First-principles data

PdCu4Cd4In [R3m]; r²SCAN; mass density: 9.54 g cm⁻³; formation energy ΔE_cp relative to the most competing phases: 73 meV/atom; cohesive energy of the solid: 2.70 eV per atom; density of states at the Fermi energy: 0.25 per eV per atom
Sr4TiMo3O12 [P4/mmm]; r²SCAN; mass density: 5.85 g cm⁻³; formation energy ΔE_cp relative to the most competing phases: 0 meV/atom; cohesive energy of the solid: 5.99 eV per atom; density of states at the Fermi energy: 0.14 per eV per atom
NbO2 [Pbcn]; r2SCAN+rVV10; mass density: 5.90 g cm⁻³; formation energy ΔE_cp relative to the most competing phases: 79 meV/atom; cohesive energy of the solid: 6.92 eV per atom; density of states at the Fermi energy: 0.31 per eV per atom; vs experiment: NbO2 (tetragonal, I41/a): density 5.9 g/cm³ (theoretical density), cohesive energy 6.9272 eV per atom (0 K)
Er2Mo2O7 [P2_1]; r2SCAN+U; mass density: 7.86 g cm⁻³; formation energy ΔE_cp relative to the most competing phases: 61 meV/atom
MgP2 [P4_12_12]; r2SCAN+rVV10; mass density: 2.09 g cm⁻³; formation energy ΔE_cp relative to the most competing phases: 76 meV/atom; cohesive energy of the solid: 3.44 eV per atom
LiBa4Ge2ON5 [P-1]; r²SCAN; mass density: 5.49 g cm⁻³; formation energy ΔE_cp relative to the most competing phases: 36 meV/atom; cohesive energy of the solid: 4.38 eV per atom
Y3Ge5 [Fdd2]; r²SCAN; mass density: 6.08 g cm⁻³; formation energy ΔE_cp relative to the most competing phases: 0 meV/atom; cohesive energy of the solid: 4.74 eV per atom; density of states at the Fermi energy: 0.35 per eV per atom
Sr4Bi3PaO12 [P-1]; r²SCAN; mass density: 7.34 g cm⁻³; formation energy ΔE_cp relative to the most competing phases: 14 meV/atom; cohesive energy of the solid: 5.21 eV per atom